Formula & Space group & Method & Result \\
\hline
Cs$_{3}$MnF$_{5}$ & P4/mmm & r2SCAN+U & theoretical min. direct gap 4.33 eV \\
Zr$_{3}$Ni$_{4}$Sb$_{2}$As$_{2}$ & I$\bar{4}$2m & r2SCAN & formation energy from the elements -0.74 eV atom⁻¹ \\
Cs$_{2}$InGaCl$_{6}$ & Fm$\bar{3}$m & r2SCAN+rVV10 & V/N 30.0 A^3/atom \\
BiAuS$_{2}$ & R$\bar{3}$m & r2SCAN & formation energy from the elements -0.08 eV atom⁻¹ \\
NaMnO$_{2}$ & I4$_{1}$/amd & r2SCAN+U & G 77.8 GPa; Young's modulus (Y) 190 GPa \\
Li2PtIrTe4 & P-3m1 & r2SCAN & largest local moment 0.23 μ_B; μ$_{0M}$ 0.00 T; absolute value of the spin polarization at E$_{F}$ 0.0 %; min(E$_{non}$-FM) − E$_{FM}$ -2 meV per magnetic atom \\
LuCrFeSi2 & P4/nmm & r2SCAN & mass per unit volume 7.27 g/cc; atomization energy per atom 4.88 eV atom⁻¹; Fermi-level density of states 0.33 per eV per atom \\
LiTiPtIn & F$\bar{4}$3m & HSE06 with spin-orbit coupling & theoretical E$_{gap}$ 1.38 eV \\